Calculated properties

r2SCAN + transition-state theory with r2SCAN vibrations predicts that CaAl$_4$ in #139 (ideal stoichiometry) (remark: this method missed its lab check on diffusion in compounds; a lower path may exist) has an activation energy for net-transport (non-tracer) diffusion of Ca in the basal plane at 300 °C of 3.08 eV, a log10 D of Ca (D in cm²/s, net transport, not tracer) at 100 °C, perpendicular to the c axis of -43.5, a log10 D of Ca (D in cm²/s, net transport, not tracer) at 300 °C, perpendicular to the c axis of -28.9, a log10 D of Ca (D in cm²/s, net transport, not tracer) at 400 °C, perpendicular to the c axis of -24.9, a D$_0$,⟂c(Ca), net-transport diffusion coefficient, not tracer of 0.02 cm²/s and an activation volume for net-transport (non-tracer) diffusion of Ca in the basal plane of 1.70 atomic volumes.
PBEsol + transition-state theory with r2SCAN vibrations predicts that CaSi in #63 (Ca-rich by 0.2 at.%) (remark: the same calculation in r2SCAN missed its lab check on diffusion in compounds; a lower path may exist) has an activation energy for net-transport (non-tracer) diffusion of Ca along the c axis at 300 °C of 1.68 eV, a lg D of Ca parallel to c at 100 °C, mass-transport diffusivity rather than tracer diffusivity, D in cm² s⁻¹ of -26.6, a lg D of Ca parallel to c at 300 °C, mass-transport diffusivity rather than tracer diffusivity, D in cm² s⁻¹ of -18.6 and a lg D of Ca parallel to c at 400 °C, mass-transport diffusivity rather than tracer diffusivity, D in cm² s⁻¹ of -16.4.